asymmetric-dimer Si0.5Ge0.5(100)-p(2×2) dosed from the pristine state to 6.5 adsorbed Cl per nm², A = 1.23 nm² per surface cell by r2SCAN+rVV10 (remark: from a provisional projection; one random arrangement of the alloy) → mean ICOHP of the intact back bonds to Ge, Si before the modification (surface Ge bonded to 1 Cl of the added atoms) -4.74 eV, mean ICOHP of the intact back bonds to Ge, Si after the modification (surface Ge bonded to 1 Cl of the added atoms) -5.08 eV